PBEsol predicts that Ag2CoGeSe4 (Pmn2_1, no. 31) (remark: not the ground state) has a magnetic moment of 0.34 μB/atom.
HSE06+D3(BJ) gives C6H8N2O2 (P2_1/c, no. 14) (at a pressure of 3 GPa) a lowest optical phonon at the zone centre (negative if imaginary) of 64.56 cm⁻¹.
PET-OMat-S (machine-learned potential) gives TiNbMoCo (Imm2) a shear modulus (Hill average) of 55.07 GPa, a Young's modulus (Hill average) of 149.2 GPa, a Poisson's ratio (Hill average) of 0.355, a longitudinal speed of sound in a polycrystal of 5.527 km/s, a transverse speed of sound in a polycrystal of 2.621 km/s and an elastic Debye temperature of 353.6 K.
SCAN+rVV10 predicts that RbReF6 (Fm-3m) has a volume of 25.0 Å³/atom.
r2SCAN gives Mg2Cd2S2TeSe (P4/mmm, no. 123) a volume of 22.1 Å³/atom.
PET-OMat-S (machine-learned potential) predicts that NbCo2Ir (Fm-3m, no. 225) has a lowest optical phonon at the zone centre (negative if imaginary) of 86.22 cm⁻¹.
PBEsol gives Pb5Sn2S7 (Immm, no. 71) a calculated band gap of 0.00 eV.
WC gives TaNbCo2Si4 (P-4m2, no. 115) a density of states within about 0.2 eV of the Fermi level of 0.779 states/eV per atom.